Calculations on KReBr$_{6}$ (space group C2/c) with r²SCAN yield a quadratic spin-wave dispersion coefficient of 308 meV Å² and a magnetic exchange stiffness (A$_{ex}$) of 1.0 pJ/m.